formula	symmetry	theory	result
CrPS2Se2	C2/m	r2SCAN+rVV10	normalized first moment of the occupied S 3p projected density of states about the VBM -2.69 eV
GaIr2Mn	Fm-3m	r2SCAN	mean net atomic charge of Ir from Bader analysis -0.90 e; mean net atomic charge of Mn from Bader analysis 0.99 e; mean net atomic charge of Ga from Bader analysis 0.81 e
CoNiSn4Y2	Pm	r2SCAN	Sn 5s electron count per atom (filled states) 1.4; occupied Sn 5s band center relative to the Fermi level -7.94 eV; Sn 5p electron count per atom (filled states) 2.9; occupied Sn 5p band center relative to the Fermi level -3.24 eV
YMnW2O8	P-1	r2SCAN+U	single-crystal elastic constant C24 10.8 GPa; single-crystal elastic constant C25 -16.5 GPa; single-crystal elastic constant C26 -5.7 GPa; single-crystal elastic constant C34 10.0 GPa; single-crystal elastic constant C35 -0.2 GPa; single-crystal elastic constant C36 -1.5 GPa
orthorhombic rhenium hexafluoride	-	HSE06	calculated energy band gap 1.80 eV
CsNpGe2Br8	R-3	r2SCAN+rVV10	basal-plane hole effective mass 11 m_e
Cl4LiMnRb	P21/m	r2SCAN+U+rVV10 shifted to the HSE06 gap	E_onset (direct absorption, α = 1/μm) 5.81 eV; calculated optical absorption onset relative to Eg 0.15 eV; E_onset (direct absorption, α = 10/μm) 6.21 eV; direct-transition absorption coefficient α(589 nm) 0.00 per μm; ideal solar cell efficiency for a 0.5 μm thick absorber with direct absorption only 0.0 %
FeGa2S2Se2	C2	r2SCAN	mean atoms-in-molecules (AIM) basin volume for Fe 14.2 Å³; mean atoms-in-molecules (AIM) basin volume for Ga 13.6 Å³; mean atoms-in-molecules (AIM) basin volume for Se 31.1 Å³; mean atoms-in-molecules (AIM) basin volume for S 28.1 Å³